wurtzite GaN (P63mc), Ga on N's site, charge +1, spin 3/2, about C3v symmetry, nucleus: Ga with 4 N at 1.96 to 1.97 Å, 3.27 Å from the atom with the most spin; r2SCAN on HSE06 geometries (remark: the isotropic part lacks core polarization; in a test radical the isotropic part was over 25% off the all-electron value); isotropic ⁶⁹Ga hyperfine coupling a: -10.3 MHz; axial ⁶⁹Ga hyperfine coupling b (A∥ = a + 2b): 0.13 MHz